{"compound": "tetragonal Rh5Pt", "space_group": "No. 123", "system": "(110) surface plane, film thickness 7.6 Å", "method": "GGA-PBEsol", "surface energy [J/m²]": 2.7}
{"compound": "hexagonal ScZr3In3", "space_group": "No. 176", "system": "(0001) surface plane, film thickness 9.8 Å", "method": "r²SCAN", "mean distance to the nearest neighbour [Å]": 3.017, "distance between the film's outermost nuclei [Å]": 7.593, "shortest distance between two atoms [Å]": 2.960}
{"compound": "tetragonal La2Ir4NiGe3", "space_group": "No. 115", "method": "r²SCAN+SOC", "density of states within about 0.4 eV of the Fermi level [states/eV per atom]": 0.621}
{"compound": "monoclinic YScTe3", "space_group": "No. 11", "method": "optPBE-vdW", "remark": "doubtful: it includes the strain energy of another functional's geometry", "formation energy [eV per atom]": -1.3}
{"compound": "triclinic Pt3Ag2", "space_group": "No. 1", "system": "neutral point defect V(Ag) (site 2 of 4), 30-atom host supercell", "method": "MS-B86bl", "density of states within about 0.4 eV of the Fermi level [states/eV per atom]": 0.886}
{"compound": "monoclinic FeCo5B2", "space_group": "No. 4", "method": "PBEsol+DMFT", "largest lasting moment of a d shell in the paramagnet [μB]": 1.468, "largest instantaneous moment of a d shell [μB]": 2.182, "mass enhancement of the quasiparticles": 2.130}
{"compound": "Mg3Pd4Al", "space_group": "I4/mmm", "system": "neutral Al-on-Pd antisite, 32-atom cell", "method": "rev-vdW-DF2", "density of states within about 0.4 eV of the Fermi level [states/eV per atom]": 0.354}
{"compound": "BaYAgSe3", "space_group": "Cmcm", "system": "(110) surface, 4.0 Å film", "method": "vdW-DF3-opt2", "ionization energy [eV]": 4.8}
{"compound": "Ga4NP2Sb", "space_group": "Pmm2", "system": "Se substituting for Sb, 1 in 4", "method": "LDA", "remark": "doubtful: it includes the strain energy of another functional's geometry", "substitution energy [eV]": -1.3}
{"compound": "monoclinic MnGeCl4", "space_group": "No. 12", "system": "isolated sheet, 2L", "method": "r²SCAN+rVV10", "cleavage energy [J/m²]": 0.2}
{"compound": "Sc2PtPdGa4", "space_group": "Amm2", "method": "PET-OMAD-S (machine-learned potential)", "volume [Å³ per atom]": 17}
{"compound": "tetragonal Pd3PtZn2", "space_group": "No. 123", "method": "PET-OMat-S (machine-learned potential)", "elastic constant C44 [GPa]": 83.64, "Poisson's ratio (Hill average)": 0.352, "longitudinal speed of sound in a polycrystal [km/s]": 4.354, "transverse speed of sound in a polycrystal [km/s]": 2.082, "elastic Debye temperature [K]": 284.3}
{"compound": "trigonal WMoS2SeTe", "space_group": "No. 156", "system": "neutral point defect V(Te) (site 2 of 2), 36-atom simulation cell, with respect to the elemental phases", "method": "r²SCAN", "remark": "doubtful: it includes the strain energy of another functional's geometry", "formation energy [eV]": 1.2}
{"compound": "CrFeCo2", "space_group": "I-4m2", "system": "neutral Co vacancy (site 2 of 2), 32-atom cell", "method": "GGA-PBEsol", "remark": "doubtful", "density of states within about 0.4 eV of the Fermi level [states/eV per atom]": 1.222, "spin polarisation near the Fermi level [%]": -27.20, "net spin moment of the cell [μB]": 17.13, "largest spin moment on one atom [μB]": 1.982}
{"compound": "Ge8Se3STe4", "system": "sheet", "method": "PET-MAD-S 1.6 (machine-learned potential)", "remark": "doubtful: it relaxed to a cell whose proportions differ from the given one's by over 8%", "formation energy [eV per atom]": 0.0}
{"compound": "orthorhombic TiMn2Ga3", "space_group": "No. 65", "system": "(100) surface plane, film thickness 5.7 Å", "method": "GGA-PBEsol", "remark": "doubtful", "mean distance to the nearest neighbour [Å]": 2.639, "distance between the film's outermost nuclei [Å]": 4.123, "shortest distance between two atoms [Å]": 2.617}
{"compound": "tetragonal Tl2VCl5F", "space_group": "No. 107", "method": "r²SCAN", "volume [Å³ per atom]": 25}
{"compound": "cubic Pd3Ag2S", "space_group": "No. 213", "system": "neutral point defect Pd(S), 24-atom simulation cell, with respect to the elemental phases", "method": "r²SCAN", "formation energy [eV]": 2.5}
{"compound": "tetragonal Ca4YSe5", "space_group": "No. 87", "system": "(100) surface plane, film thickness 9.2 Å", "method": "r²SCAN", "surface energy [J/m²]": 0.7}
{"compound": "rhombohedral AlBiS2", "space_group": "No. 166", "method": "r²SCAN", "density of states within about 0.2 eV of the Fermi level [states/eV per atom]": 0.110}
{"compound": "PbO2", "space_group": "Pnma", "system": "(001) surface, 14.1 Å film", "measured": "bulk PbO2 (β, P42/mnm): optical gap = 1.7 eV", "method": "HSE", "remark": "doubtful: the cells may differ in a second way, such as a distortion that only some of them made, so their differences needn't come from the stated change", "calculated band gap [eV]": 0.8}
{"compound": "tetragonal TaRh4", "space_group": "No. 139", "method": "r²SCAN", "bulk modulus [GPa]": 262}
{"compound": "mitrofanovite Pt3Te4", "system": "point defect Al(Pt) (next to 3 Pt and 3 Te), substituted fraction x = 1/12", "method": "r²SCAN+SOC", "density of states within about 0.4 eV of the Fermi level [states/eV per atom]": 0.362}
{"compound": "Sc5C", "space_group": "R-3m", "system": "O substituting for C, 1 in 4", "method": "HSE", "substitution energy [eV]": -4.7}